Computed values

GGA-PBEsol predicts that a neutral Au vacancy (V_Au) (site 3 of 3) in AgAu4La2Ge3 [P-4m2, #115] (30-atom host supercell, chemical potentials taken from the elemental phases) has an E_f of 0.40 eV.